First-principles data

We ran PBEsol ΔSCF on r²SCAN+rVV10 geometries on a Ru atom (bonded to 6 C, and to 2 Ru and 2 Al of the surface) of intact adsorbed RuCp2 on bare RuAl(110) (coverage 1.00 per nm²) (remark: not checked against measurements; partly dissociated, with a bond stretched by over 18%; at best metastable, as a reacted form is lower; less sure for a transition metal in a compound) and found that its core-level Ru 3d5/2 binding-energy shift (relative to Ru bonded to 10 C in gaseous RuCp2, after adding the adsorbate-free surface's work function) is -1.27 eV.